First-principles data

Calculations on Si on Al's site next to Y on Al's site in wurtzite AlN (space group P63mc) (charge +1, atom: N with 1 Si at 1.73 Å, 2 Al at 1.90 to 1.92 Å and 1 Y at 2.20 Å, 1.7 Å from the defect) with PBEsol ΔSCF on r2SCAN geometries (remark: such values missed their lab check) yield a N 1s core-level shift (CLS) referenced to the ideal bulk crystal of 0.64 eV.
With r2SCAN+rVV10, we obtain for a single H atom on suspended graphene containing a Stone–Wales defect (as landed) (remark: the spin state depends on the k-mesh) a net spin magnetic moment μs of 1 μB.
With LAK on r2SCAN geometries, we obtain for an O atom (bonded to 3 In and 1 Ga; 3.29 Å from the defect) at an O vacancy (charge +2; the missing O was bonded to 2 In and 1 Ga; nearest metals Ga at 2.1 Å, In at 2.2 Å, In at 2.3 Å, In at 3.2 Å and Zn at 3.3 Å) in a-InGaZnO (In:Ga:Zn = 3:1:1) (remark: such values missed their lab check; a learned potential made the glass; includes a lasting rearrangement of the glass) a ¹⁷O NMR quadrupolar coupling parameter C_Q of 2.62 MHz.
With LAK on r2SCAN geometries, we obtain for an In atom (bonded to 6 O at 2.11 to 2.63 Å) in amorphous In-Zn oxide (In:Zn = 5:1) (defect-free, quenched sample 5) (remark: such values missed their lab check, which had only other elements; a learned potential made the glass) a nuclear quadrupole interaction constant C_Q(¹¹⁵In) of 104 MHz.
Calculations on a Zn atom (with a share of the trapped electrons; neighbours O at 1.94, 1.95 and 2.20 Å; nearest metal In at 2.61 Å; 4.12 Å from the defect) at interstitial H (charge -1; as a hydroxyl; nearest metals Ga at 2.4 Å, In at 2.5 Å, Ga at 2.7 Å, Zn at 2.7 Å and In at 2.7 Å) in a-InGaZnO (In:Ga:Zn = 2:1:1) with HSE06 ΔSCF on r2SCAN geometries (remark: not checked against measurements; a learned potential made the glass; metals trap two of the electrons, and in HSE06 such forms are almost never as stable as charge +1; includes a lasting rearrangement of the glass; without the cell's charged background, about 0.2 eV higher per unit of positive charge) yield a ΔEB(Zn 2p) with respect to the pristine-film Zn average of 0.11 eV.
With r2SCAN, we obtain for Re diffusion by exchange with a vacancy in Al3Sc (space group #221) (substitutional on the Al site, paired with V_Al) a net atomic charge of Re from Bader analysis, lowest-energy state of -3.41 e, a μ(Re) in the lowest-energy state of 0 μB, a relaxation volume in the lowest-energy state of -2.5 Å^3, a d_min(Re-Al) in the lowest-energy configuration of 2.75 Å and a d_min(Re-Sc) in the lowest-energy configuration of 2.86 Å.
Calculations on the reaction SiHCl3* → SiHCl2* + Cl* on Ni-terminated δ-Ni2Si(100) (axes b < a < c) precovered with 5.7 Cl per nm² (surface cell area 1.05 nm²) with harmonic transition-state theory on r2SCAN+rVV10//rev-vdW-DF2 (remark: the same calculation in rev-vdW-DF2 missed its lab check on clean surfaces' barriers; the layer rearranges into a higher form than its reference, and a lower one may exist; the barrier may be too high, as the path starts above the reactants' lowest state) yield a log₁₀(k_−1/s⁻¹), reverse step, per site with θ = 1 for each reacting adsorbate, T = 300 °C of -0.2.
Calculations on zinc atom replacing aluminum at the Σ3 [1-10](111) symmetric tilt grain boundary in RuAl of CsCl type (solute at its minimum-energy site, area per solute 0.62 nm²) with r2SCAN yield a smallest Zn-Ru spacing around the Zn solute of 2.63 Å, a smallest Zn-Al spacing around the Zn solute of 3.12 Å, an atoms-in-molecules (AIM) charge of the Zn solute atom of 0.35 e and a Voronoi volume of the Zn solute of 15.9 Å^3.